Q: What does DD-PBE0 on HSE06 geometries give for Ta on Hf's site next to interstitial O in HfZrO4 (Pc) (polar orthorhombic phase, Hf and Zr in alternate (001) planes, charge -2, spin 1/2, about C1 symmetry, nucleus: Ta with 8 O at 2.00 to 2.65 Å, part of the defect and with the most spin)?
A: The spin density integrated over the atom's Voronoi cell is 0.671 electrons.

Task: estimate the r2SCAN molecular dynamics result for one impact of a neutral 50 eV Ar atom on rearranged form of amorphous Si3N4 with NH2 and NH (incident at 75° from the normal, on a line that passes 0.93 Å from H 0.8 Å below the top and 1.55 Å from N 1.4 Å below the top, slab at 0 K, depths below the host's highest atom, negative above it) (remark: one trajectory, not a mean; a learned potential made the glass).
Answer: kinetic energy of the substrate at t = 0.8 fs 0.00 eV, kinetic energy of the substrate at t = 5 fs 0.00 eV, kinetic energy of the substrate at t = 9.2 fs 0.01 eV, kinetic energy of the substrate at t = 13.4 fs 0.23 eV, kinetic energy of the substrate at t = 17.8 fs 1.90 eV and kinetic energy of the substrate at t = 18.6 fs 2.21 eV